cubic InP (F-43m, no. 216), magnesium–selenium complex (Mg_{In}–Se_{P}), charge 0, atom: Mg with 3 P at 2.49 Å and 1 Se at 2.63 Å, part of the defect by DFT-r2SCAN → Bader charge of Mg (ground state) 1.55 e